Simulation summary

DD-r2SCANH with spin-orbit coupling predicts that Ruddlesden-Popper barium orthostannate has a calculated VBM–CBM gap of 5.5 eV.
DD-r2SCANH with spin-orbit coupling predicts that Pb3SrK8Cl16 (space group C2/m, #12) has a calculated VBM–CBM gap of 5.6 eV.
DD-r2SCANH with spin-orbit coupling gives copper(I) phosphate (space group P-3m1, #164) a calculated VBM–CBM gap of 2.8 eV.
TASK predicts that CaB2C2 (space group I4/mcm, #140) has a calculated VBM–CBM gap of 1.0 eV.